Computed values

Ba3SrBr4I4 (I4mm)
functional: r2SCAN
enthalpy of formation: -2.43 eV/atom

ilmenite-type CaSnO3
functional: r2SCAN
enthalpy of formation: -2.49 eV/atom

rhombohedral ordered ZnS0.8Se0.2 (R3m)
functional: optB88-vdW
remark: doubtful: it includes the strain energy of another functional's geometry
enthalpy of formation: -0.89 eV/atom

orthorhombic Pb2SnS3 (Pmmn)
functional: HSE06
enthalpy of formation: -0.50 eV/atom

tetragonal Ge2N2S (I4/mmm)
functional: PET-OMAD-S (machine-learned potential)
enthalpy of formation: 0.15 eV/atom

rhombohedral CaGe2Br6 (R-3m)
functional: SOGGA
remark: doubtful: it includes the strain energy of another functional's geometry
enthalpy of formation: -1.17 eV/atom

tetragonal NaBO2 (I-42d)
functional: PBEsol
enthalpy of formation: -2.26 eV/atom
experiment: NaBO2 (R-3c): formation enthalpy -2.528 eV/atom (298 K)

trigonal SrHfNb2O8 (P-3m1)
functional: TM
enthalpy of formation: -2.96 eV/atom

hexagonal HfBC (P63/mmc)
functional: HSE06
remark: doubtful: it includes the strain energy of another functional's geometry
enthalpy of formation: -0.29 eV/atom

orthorhombic Be2SnZn2Se5 (Imm2)
functional: PBEsol
enthalpy of formation: -0.57 eV/atom

hexagonal ZrSe (P63/mmc)
functional: PBEsol
enthalpy of formation: -1.42 eV/atom

orthorhombic CaYAg2Ga4 (Amm2)
functional: PET-OMat-S (machine-learned potential)
enthalpy of formation: -0.43 eV/atom